Calculated properties

Q: What does r²SCAN+rVV10 give for an N atom (bonded to 2 C and Hf) of intact adsorbed HfCp(NMe2)3 on non-crystalline HfO2 carrying 6.7 fluorine atoms per nm² of surface (coverage 0.84 per nm²) (remark: one small patch, and a learned potential made the glass; the surface is metastable, as it has a lower form)?
A: The min. N-C bond distance is 1.44 Å, the length of the longest nitrogen–carbon bond is 1.45 Å, the bonded N–Hf distance is 2.08 Å and the height above the topmost non-hydrogen atom of the adsorbate-free surface is 0.0 Å.

Q: What does r²SCAN+rVV10 give for an N atom (bonded to 2 C and Hf, and to Ir of the surface; one of 2 alike) of intact adsorbed Hf(NEtMe)4 on bare Ir(111) (coverage 0.63 per nm²)?
A: The min. N-C bond distance is 1.47 Å, the length of the longest nitrogen–carbon bond is 1.48 Å, the bonded N–Hf distance is 2.36 Å, the N–Ir(surf) bond length is 2.13 Å and the height above the topmost non-hydrogen atom of the adsorbate-free surface is 2.3 Å.